Calculated properties

r2SCAN+rVV10 predicts that Ca2GaBiSb (Pmmn) has a formation energy of -0.76 eV per atom.